Calculated properties

formula & space group & case & theory & remark & result \\
\hline
ordered AlSb$_{0.75}$As$_{0.25}$ & P-43m & rhodium at the aluminum position, ordered alloy & HSE06 & - & nearest-neighbor Rh-As distance (charge state 0) 2.45 Å; Rh dopant offset from the lattice site at q = 0 0.27 Å; nearest-neighbor Rh-As distance (charge state -1) 2.44 Å; Rh dopant offset from the lattice site at q = -1 0.32 Å; nearest-neighbor Rh-As distance (charge state -2) 2.46 Å; Rh dopant offset from the lattice site at q = -2 0.22 Å \\
ordered Ga$_{0.875}$Al$_{0.125}$As & F-43m & tungsten at the gallium position, ordered alloy, Wyckoff position 4a, coordinated by 4 As at an average distance of 2.46 Å & HSE06 & - & q$_{max}$ (stable charge states) 1 e \\
intermediate of the gas-phase ligand exchange Cu(P(CH3)3)Cp + AlCl3 → Cu(P(CH3)3)Cl + AlCpCl2 & - & total spin 0, having both the existing and the new bonds & ωB97X-D3(BJ) & - & distance between the Cu and C atoms whose bond is broken in the reaction 2.24 Å; Cu-C MBO (bond broken on reaction) 0.73; distance between the Al and Cl atoms whose bond is broken in the reaction 2.18 Å; Al-Cl MBO (bond broken on reaction) 0.83; Cu–Cl distance (bond formed in the reaction) 2.41 Å; MBO(Cu–Cl) for the bond formed during the reaction 0.37 \\
reaction of NiCl$_{2}$ with CH$_{3}$CH$_{2}$OH to form Ni(CH$_{3}$CH$_{2}$O)Cl and HCl in the gas phase & - & - & PBE0-D3(BJ)//ωB97X-D3(BJ) & the same calculation in ωB97M-V missed its lab check on transition metals' reaction enthalpies & enthalpy change from reactants to products at 298 K 51.0 kJ mol⁻¹ \\
zircon-type ZrSiO$_{4}$ & - & pair made of yttrium at the zirconium position and an interstitial hydrogen atom, charge 0, atom: O with 1 Si at 1.61 Å, 1 Y at 2.20 Å and 1 Zr at 2.20 Å, 2.2 Å from the defect & r²SCAN ΔSCF & such values missed their lab check & change in oxygen 1s binding energy from its perfect-crystal value -0.33 eV; initial-state term of ΔE$_{B}$(O 1s) (defective minus perfect crystal) -0.46 eV; final-state relaxation contribution to the O 1s BE shift from the perfect-lattice value 0.13 eV \\
bixbyite In$_{2}$O$_{3}$ & Ia-3 & pair made of an interstitial hydrogen atom and an oxygen self-interstitial, overall spin moment 1 μB when the defect charge is +2, 0 μB when it is +1, metastable arrangement when it is +1 & DD-r²SCAN & the pair isn't bound at some charges; such values missed their lab check & emission linewidth at 0 K for electron capture by the +2 charge state 0.60 eV \\
MoOCl$_{4}$(ads) → MoOCl$_{3}$(ads) + Cl(ads) on MoSi$_{2}$(112) (tetragonal, Si termination, H precoverage 7.3 nm⁻²) & - & slab cell with a surface area of 1.24 nm² & harmonic transition-state theory on optB88-vdW//rev-vdW-DF2 & the same calculation in rev-vdW-DF2 missed its lab check on clean surfaces' barriers; the saddle has no imaginary mode on a rigid slab; the surface itself rearranges; the layer rearranges into a higher form than its reference, and a lower one may exist; any barrier to entering the layer is left out; may be too fast, as any rise to the separated fragments isn't counted & log10 of the probability of reaction per impinging gas molecule at 300 °C, provided the layer does not block it 0.0 \\
self-supporting (101)-cut sheet of tetragonal anatase (I41/amd) TiO$_{2}$ made up of 6 layers of cations & - & 2 × 1 lateral supercell, no passivation, Al_Ti ×1 and F_O ×1 per 39 Å² cell, dopants in the mid-slab layers & one-shot HSE06 on r²SCAN+rVV10 orbitals and geometries & not checked against measurements; the k-mesh can miss a band edge & ionization energy of the surface with the higher vacuum level 8.45 eV; E$_{vac}$ − E$_{VBM}$ at the surface with the lower E$_{vac}$ 8.35 eV \\
zinc-blende GaAs & F-43m & pair made of nitrogen at the arsenic position and tin at the gallium position, charge -1, atom: Sn with 3 As at 2.70 to 2.71 Å and 1 N at 2.80 Å, part of the defect & PBEsol ΔSCF on r²SCAN geometries & such values missed their lab check, which had only other elements; one k-point can split like atoms by about 0.3 eV & Sn 3d core-level binding energy shift relative to substitutional Sn on the Ga site in charge state +1 -1.36 eV \\
amorphous indium zinc oxide with an atomic In:Zn ratio of 1:2 & - & O atom (bonded to 2 In and 2 Zn at 2.08 to 2.20 Å), quenched sample no. 6, free of defects & LAK on r²SCAN geometries & such values missed their lab check; a learned potential made the glass & ¹⁷O quadrupolar coupling constant C_Q -2.58 MHz \\
InGaZnO$_{4}$ with an amorphous structure & - & Ga atom (with a share of the trapped electrons; neighbours O at 1.87, 1.89 and 1.90 Å; nearest metal Zn at 2.63 Å; 1.89 Å from the defect) at an O vacancy holding one H (charge -1; as H on metal; the missing O was bonded to 1 Ga and 3 Zn; nearest metals Zn at 1.6 Å, Zn at 1.8 Å, Ga at 1.9 Å, Zn at 2.0 Å and In at 3.4 Å) & r2SCAN & a learned potential made the glass; metals trap two of the electrons, and in HSE06 such forms are almost never as stable as charge +1 & change in s-orbital occupation in the atomic sphere relative to the same atom in the defect-free structure 0.08 \\
the first intermediate in the aqueous cleavage of the Si-P bond of SiH2(OH)-PH2 (a cluster model of phosphorus-doped silicon) by F⁻ with NH4⁺ & - & 3 further explicit waters, etchant at 1 mol/L, its parts already together, associative path; at this point: adduct & ωB97M-V/SMD//B3LYP-D4 & - & Si–P(leaving group) Wiberg bond index 0.89; IAO charge on the central Si atom 1.06 e; q$_{IAO}$(leaving P) -0.22 e; Wiberg index of the Si–F bond just formed 0.37 \\